Calculated properties

Crystal, Symmetry, Case, Theory, Result
AuCu3Pd4, "P4/mmm, no. 123", "Ni substituting for Cu (site 2 of 3), 1 in 12", vdW-DF-C09, density of states within about 0.4 eV of the Fermi level 0.889 states/eV per atom; spin polarisation near the Fermi level -7.72 %; net spin moment of the cell 1.009 μB; largest spin moment on one atom 0.620 μB
Co4Mn, "I4/m, no. 87", -, HISS, net moment 2.28 μB/atom
Ba2MnOS5Sr, "I4mm, no. 107", -, GGA-PBEsol, density of states within about 0.4 eV of the Fermi level 0.655 states/eV per atom; spin polarisation near the Fermi level 29.65 %
Sc6Al2CN, I4/mmm, "Ge substituting for Al, 1 in 6", r2SCAN meta-GGA, substitution energy -0.70 eV